Computed values

Crystal; Case; Theory; Remark; Fermi contact term of the ¹⁸¹Ta hyperfine coupling [MHz]
β-Si3N4; Ta_i, charge -2, spin 1/2, about C1 symmetry, nucleus: Ta with 5 N at 2.39 to 2.69 Å and 3 Si at 2.46 to 2.70 Å, part of the defect and with the most spin; DD-PBE0 on HSE06 geometries; "transition-metal guests' couplings missed their lab check; a lower, rearranged state exists; much of the isotropic part may be the PAW potential's error; the PAW potential made test molecules' isotropic parts too large; the orbital term is left out, and may be large; the isotropic part lacks core polarization"; 650